Simulation summary

- TaRu₂Rh (P4/mmm, tetragonal): DFT-r2SCAN average atomic basin volume of tantalum from Bader analysis 12.1 Å³, average atomic basin volume of ruthenium from Bader analysis 15.2 Å³, average atomic basin volume of rhodium from Bader analysis 15.4 Å³
- W₂Ru₅GaB₂ (P4/mbm, tetragonal): DFT-r2SCAN average atomic basin volume of tungsten from Bader analysis 14.0 Å³, average atomic basin volume of ruthenium from Bader analysis 14.5 Å³, average atomic basin volume of gallium from Bader analysis 10.6 Å³, average atomic basin volume of boron from Bader analysis 6.5 Å³
- ZrTl (P4/mmm, tetragonal): DFT-r2SCAN average atomic basin volume of zirconium from Bader analysis 18.1 Å³, average atomic basin volume of thallium from Bader analysis 26.9 Å³
- Ca₂Pd₃GaAl₄ (P4̄m2, tetragonal): DFT-r2SCAN average atomic basin volume of calcium from Bader analysis 14.1 Å³, average atomic basin volume of palladium from Bader analysis 31.7 Å³, average atomic basin volume of gallium from Bader analysis 24.3 Å³, average atomic basin volume of aluminum from Bader analysis 10.8 Å³
- CrRu₂ (C2/m, monoclinic): DFT-r2SCAN average atomic basin volume of chromium from Bader analysis 10.2 Å³, average atomic basin volume of ruthenium from Bader analysis 14.9 Å³
- YSc₄Si₄ (P2₁2₁2₁, orthorhombic): DFT-r2SCAN average atomic basin volume of yttrium from Bader analysis 16.3 Å³, average atomic basin volume of scandium from Bader analysis 12.0 Å³, average atomic basin volume of silicon from Bader analysis 28.3 Å³
- NaYbAs₂O₇ (C2, monoclinic): DFT-r2SCAN average atomic basin volume of sodium from Bader analysis 8.9 Å³, average atomic basin volume of ytterbium from Bader analysis 12.4 Å³, average atomic basin volume of arsenic from Bader analysis 7.7 Å³, average atomic basin volume of oxygen from Bader analysis 16.8 Å³
- La₂MgCu₄Si₃ (P4̄m2, tetragonal): DFT-r2SCAN average atomic basin volume of lanthanum from Bader analysis 21.3 Å³, average atomic basin volume of magnesium from Bader analysis 6.4 Å³, average atomic basin volume of copper from Bader analysis 17.1 Å³, average atomic basin volume of silicon from Bader analysis 20.2 Å³
- KY₃Ag₂Se₆ (C2/m, monoclinic): r²SCAN+rVV10 average atomic basin volume of potassium from Bader analysis 18.7 Å³, average atomic basin volume of silver from Bader analysis 21.8 Å³, average atomic basin volume of yttrium from Bader analysis 15.2 Å³, average atomic basin volume of selenium from Bader analysis 33.4 Å³
- Cs2CdNp2S6 (C2/m): r²SCAN+rVV10 average atomic basin volume of cesium from Bader analysis 37.1 Å³, average atomic basin volume of cadmium from Bader analysis 17.7 Å³, average atomic basin volume of neptunium from Bader analysis 19.0 Å³, average atomic basin volume of sulfur from Bader analysis 31.8 Å³
- L12 TiPt3 (Pm-3m): DFT-r2SCAN average atomic basin volume of titanium from Bader analysis 8.8 Å³, average atomic basin volume of platinum from Bader analysis 17.1 Å³
- SrHg₄F₁₀ (I4/m, tetragonal): DFT-r2SCAN average atomic basin volume of strontium from Bader analysis 15.9 Å³, average atomic basin volume of mercury from Bader analysis 17.4 Å³, average atomic basin volume of fluorine from Bader analysis 13.3 Å³